{"compound": "TiPt2Cu", "space_group": "I4/mmm", "method": "DFT-PBEsol", "D(E) averaged from about 0.2 eV below to about 0.2 eV above EF [states/eV per atom]": 0.430, "⟨vF⟩ [10⁵ m/s]": 5.002}
{"compound": "CdZnS2", "space_group": "Pmc21", "system": "(110) surface, 10.2 Å film", "method": "N12", "electron affinity [eV]": 3.81}
{"compound": "CrMo5Ge2", "space_group": "P-4m2", "method": "SevenNet-l3i5 (machine-learned potential)", "transverse acoustic velocity vT in polycrystalline form [km s⁻¹]": 2.592, "ΘD (elastic) [K]": 353.5}
{"compound": "ordered Mg0.4Zn0.6Se", "space_group": "I-4m2", "method": "DFT (r2SCAN)", "hole effective mass (harmonic mean over directions) [m_e]": 0.398}
{"compound": "Mg2RhAu", "space_group": "Fm-3m", "method": "PBEsol+DMFT", "computed band gap Eg [eV]": 0.00}
{"compound": "SrCa2Zn2", "space_group": "P4/mbm", "system": "Ga_Zn, substituted fraction x = 1/12", "method": "DFT (r2SCAN)", "a-axis lattice constant [Å]": 8.211, "cell length c [Å]": 4.514, "mean separation between the doped site and its nearest neighbour (NN) [Å]": 2.619, "lattice volume change on a per-atom basis [%]": -0.067}
{"compound": "Co2As", "space_group": "P-62m", "system": "P substituting for As (site 1 of 2), 1 in 9", "method": "mBEEF", "D(E) averaged from about 0.4 eV below to about 0.4 eV above EF [states/eV per atom]": 0.663, "DOS spin polarization near EF [%]": -41.43, "total spin moment per cell [μ_B]": 13.26, "maximum atom-resolved spin moment [μ_B]": 1.228}
{"compound": "Zr4AuIn3", "space_group": "P4/mmm", "system": "(110) slab, 8.8 Å slab", "method": "DFT (r2SCAN)", "D(E) averaged from about 0.2 eV below to about 0.2 eV above EF [states/eV per atom]": 0.958}
{"compound": "Nb4SnSe8", "space_group": "F-43m", "system": "(001) slab, 15.8 Å slab", "method": "DFT-PBEsol", "workfunction [eV]": 4.72}
{"compound": "Ga3Al2BAs6", "space_group": "C2", "method": "rev-vdW-DF2", "remark": "doubtful: it includes the strain energy of another functional's geometry", "heat of formation [eV/atom]": -0.25}
{"compound": "Pb3CdTe4", "space_group": "R-3m", "method": "hybrid DFT (HSE06)", "heat of formation [eV/atom]": -0.45}
{"compound": "ordered MgSn0.5Si0.5N2", "space_group": "P2221", "system": "V_Sn^0, 32-atom simulation cell", "method": "DFT (r2SCAN)", "maximum atom-resolved spin moment [μ_B]": 0.746}
{"compound": "enargite-type Cu3SbS4", "system": "Te_Sb, substituted fraction x = 1/4", "method": "r2SCAN+D3(BJ)", "D(E) averaged from about 0.4 eV below to about 0.4 eV above EF [states/eV per atom]": 0.316}
{"compound": "Ba2SrMg3O6", "space_group": "C2", "method": "WC", "heat of formation [eV/atom]": -2.75}
{"compound": "HfFe2Ge", "space_group": "Fm-3m", "system": "(110) slab, 12.5 Å slab", "method": "DFT-PBEsol", "remark": "doubtful", "magnetic moment [μB/atom]": 0.08}
{"compound": "Pt4Cu3Al3", "space_group": "P1", "system": "neutral Cu vacancy (next to 2 Al, 4 Cu and 5 Pt), 30-atom cell", "method": "SOGGA11", "D(E) averaged from about 0.4 eV below to about 0.4 eV above EF [states/eV per atom]": 0.411}
{"compound": "Mg3Zn4O7", "space_group": "C2", "system": "N substituting for O (site 3 of 4), 1 in 14", "method": "AK13", "total spin moment per cell [μ_B]": 1.001, "maximum atom-resolved spin moment [μ_B]": 0.560}
{"compound": "Ni2Cu3Al3", "space_group": "P-62m", "method": "DFT (r2SCAN)", "D(E) averaged from about 0.4 eV below to about 0.4 eV above EF [states/eV per atom]": 0.292}
{"compound": "Bi2S2Se", "space_group": "R-3m", "system": "2D form, 2-layer", "method": "MACE-MPA-0+D3(BJ) (machine-learned potential)", "cleavage energy Ecl [J/m²]": 0.32}
{"compound": "RbCl3", "space_group": "P-1", "system": "(100) slab, 11.0 Å slab", "method": "DFT (r2SCAN)", "electron affinity [eV]": 4.57}
{"compound": "Sc6BiSe3", "space_group": "P21/m", "method": "DFT (r2SCAN)", "heat of formation [eV/atom]": -1.22}
{"compound": "ordered Ga0.2Al0.8N", "space_group": "I-4", "method": "rev-vdW-DF2", "remark": "doubtful: it includes the strain energy of another functional's geometry", "heat of formation [eV/atom]": -1.38}
{"compound": "Ba5SSe4", "space_group": "Immm", "system": "(100) surface, 9.2 Å film", "method": "HISS", "remark": "doubtful: it includes the strain energy of another functional's geometry", "E_surf [J/m²]": 0.66}
{"compound": "YZrZn", "space_group": "Cmcm", "system": "neutral Zr interstitial, 36-atom cell", "method": "DFT (r2SCAN)", "D(E) averaged from about 0.4 eV below to about 0.4 eV above EF [states/eV per atom]": 0.826}